Within LAK on r2SCAN geometries, a Zn atom (bonded to 4 O; 2.57 Å from the defect) at interstitial H (charge -1; as a hydroxyl; nearest metals Zn at 2.3 Å, Zn at 2.5 Å, Zn at 2.6 Å, In at 2.7 Å and Ga at 3.3 Å) in amorphous InGaZnO4 (remark: such values missed their lab check; a learned potential made the glass; it may ionize in a larger cell; metals trap two of the electrons, and in HSE06 such forms are almost never as stable as charge +1) is found to have a ⁶⁷Zn C_Q of -18.3 MHz.